Simulation summary

- bare W(110) surface, surface W atom (bonded to 10 W, and to Cl of the adsorbate; 0.1 Å above the adsorbate-free surface's top heavy atom) beside intact adsorbed HCl, surface concentration Γ = 0.88 nm⁻²: r2SCAN+rVV10 (remark: at best metastable, as a reacted form is lower) shortest W–W bond length 2.74 angstrom, W-W bond length (max) 3.18 angstrom, W–Cl bond length to the adsorbate 2.67 angstrom